compound, case, theory, remark, result
"(3-aminopropyl)triethoxysilane adsorbed on hydroxylated monoclinic HfO2(-111), with 2.3 terminal OH and 2.3 bridging OH per nm²", "coverage 0.76 per nm², intact", r2SCAN+rVV10, "not checked against measurements; partly dissociated, with a bond stretched by over 18%; a bond of the surface opens", adsorption energy (negative if bound) -2.87 eV
HBr on the Si/Ti-terminated C54 TiSi2(131) surface (a < b < c setting), -, rev-vdW-DF2, "this method missed its lab check; some starts fell apart, so it may be short-lived", adsorption energy E_ads (negative = bound) -0.23 eV
ZrCl4 on the fully Si–H terminated Si(111) surface, molecularly adsorbed at 0.87 per nm², HSE06-D3//r2SCAN+rVV10, not checked against measurements, adsorption energy (negative if bound) -0.59 eV
CF2 adsorbed on hydroxylated α-quartz SiO2(0001) with 9.7 geminal OH groups per nm², molecularly adsorbed at 0.70 per nm², HSE06-D3//r2SCAN+rVV10, "the same calculation in r2SCAN+rVV10 missed its lab check; at best metastable, as a reacted form is lower in r2SCAN+rVV10", adsorption energy (negative if bound) -0.31 eV
"PH3 on β-Si3N4(0001) (6.0 F/nm², 6.0 NH/nm²)", molecularly adsorbed at 0.67 per nm², HSE06-D3//r2SCAN+rVV10, not checked against measurements, adsorption energy (negative if bound) -0.36 eV
"ZrCl4(ads) on Si0.5Ge0.5(100)-(2×1)-H, with two H per dimer, one on each atom", molecularly adsorbed at 0.82 per nm², RPA@PBEsol//r2SCAN+rVV10, not checked against measurements; one random arrangement of the alloy, adsorption energy (negative if bound) -0.46 eV
HfCl4 on alpha-Al2O3(0001) bearing 5.1 singly coordinated OH and 5.1 bridging OH per nm², molecularly adsorbed at 0.73 per nm², r2SCAN+rVV10, not checked against measurements; a bond of the surface opens, adsorption energy (negative if bound) -2.07 eV
NO on fluorinated r-TiO2(110) with terminal and bridging F densities of 5.2 and 5.2 nm⁻², molecularly adsorbed at 0.87 per nm², HSE06-D3//r2SCAN+rVV10, "not checked against measurements; the program warned about an electronic state; the gap nearly closes, so it's sensitive to the cell and method; depends on the slab's thickness; the surface is metastable, as it has a lower form", adsorption energy (negative if bound) -0.15 eV
SiH3CH3 adsorbed on Ni-terminated δ-Ni2Si(100) (axes b < a < c), -, r2SCAN+rVV10//rev-vdW-DF2, the same calculation in rev-vdW-DF2 missed its lab check, "adsorption energy E_ads (negative = bound) -2.10 eV; ΔE_f (vs. CH4(g), SiH4(g), H2(g)) -1.84 eV"
SiH3OC(CH3)(CHC(CH3)(O)) adsorbed on Cu(111), -, optB88-vdW//rev-vdW-DF2, "the same calculation in rev-vdW-DF2 missed its lab check; a lower, chelated state may have been missed; some starts fell apart, so it may be short-lived", "adsorption energy E_ads (negative = bound) -0.70 eV; formation energy ΔE_f with respect to gaseous CH4, H2O, SiH4 and H2 4.29 eV"
PF3 adsorbed on Rh(111) with a precoverage of 2.0 CN nm⁻², supercell area of 1.01 nm², rev-vdW-DF2, this method missed its lab check on clean surfaces, adsorption energy E_ads (negative = bound) -1.79 eV; adsorption energy relative to that on the clean surface (positive = destabilized) 0.03 eV
CH3C(O)CHCCH2 adsorbed on Al/Sc-terminated Al3Sc(111), -, rev-vdW-DF2, this method missed its lab check, "adsorption energy E_ads (negative = bound) -3.25 eV; ΔE_f (vs. CH4(g), H2O(g), H2(g)) 4.03 eV"
HI on the Si-terminated IrSi(011) surface (axes b < a < c), -, optB88-vdW//rev-vdW-DF2, "the same calculation in rev-vdW-DF2 missed its lab check; some starts fell apart, so it may be short-lived", adsorption energy E_ads (negative = bound) -0.44 eV
AlH(CH3)Cl adsorbed on Al-terminated Al3Ti(110), -, RPBE//rev-vdW-DF2, "the same calculation in rev-vdW-DF2 missed its lab check; some starts fell apart, so it may be short-lived", "adsorption energy E_ads (negative = bound) -1.13 eV; energy of formation from Al(s), CH4(g), HCl(g) and H2(g) -1.12 eV"
cyclo[CH2CH2CH2CH2CH2] adsorbed on Si-terminated TaSi2(10-12), -, rev-vdW-DF2, this method missed its lab check, adsorption energy E_ads (negative = bound) -0.43 eV; formation energy relative to CH4(g) and H2(g) 3.02 eV
AlHMe2 adsorbed on a free monolayer of MoS2, molecularly adsorbed at 0.72 per nm², ωB97M-V//r2SCAN+rVV10, "not checked against measurements; counts from the monomer, though the vapour can be largely dimers", adsorption energy (negative if bound) -0.60 eV
C2H6 on β-Ga2O3(010) with a fluorinated surface of 2.9 terminal and 8.7 bridging F per nm², molecularly adsorbed at 0.73 per nm², RPBE-D3//r2SCAN+rVV10, "not checked against measurements; the surface is metastable, as it has a lower form", adsorption energy (negative if bound) -0.28 eV
CHF3 on clean Ti(0001), molecularly adsorbed at 0.84 per nm², rev-vdW-DF2, the same calculation in r2SCAN+rVV10 missed its lab check; the program warned about an electronic state, adsorption energy (negative if bound) -0.28 eV
"ZrCp(NMe2)3 adsorbed on TiN(111), with a full layer of NH in the places of the next N", molecularly adsorbed at 0.68 per nm², rev-vdW-DF2, not checked against measurements; an idealized termination, adsorption energy (negative if bound) -0.74 eV
"adsorbed Ni(CO)4 on NiAl(110) (mixed Al/Ni termination, C2H5 precoverage 4.3 nm⁻²)", supercell area of 0.94 nm², optB88-vdW//rev-vdW-DF2, the same calculation in rev-vdW-DF2 missed its lab check on clean surfaces, adsorption energy E_ads (negative = bound) -0.31 eV
"AsH3 on θ = 0.5 ML O (threefold hollows, 2×1) on W(110)", molecularly adsorbed at 0.88 per nm², rev-vdW-DF2, "not checked against measurements; at best metastable, as a reacted form is lower in r2SCAN+rVV10", adsorption energy (negative if bound) -0.79 eV
W(CO)6 on Ru(0001)-(1×1)-H with H in fcc hollow sites, molecularly adsorbed at 0.99 per nm², r2SCAN+rVV10, not checked against measurements, adsorption energy (negative if bound) -0.48 eV
IrO2 adsorbate on Ir(111), -, optB88-vdW//rev-vdW-DF2, the same calculation in rev-vdW-DF2 missed its lab check, "adsorption energy E_ads (negative = bound) -4.10 eV; formation energy relative to Ir(s), H2O(g) and H2(g) 1.92 eV"
ZrCl4 on fluorinated r-SnO2(110) with terminal and bridging F densities of 4.7 and 4.7 nm⁻², molecularly adsorbed at 0.78 per nm², rev-vdW-DF2//r2SCAN+rVV10, "not checked against measurements; partly dissociated, with a bond stretched by over 18%; depends on the slab's thickness; a bond of the surface opens", adsorption energy (negative if bound) -1.08 eV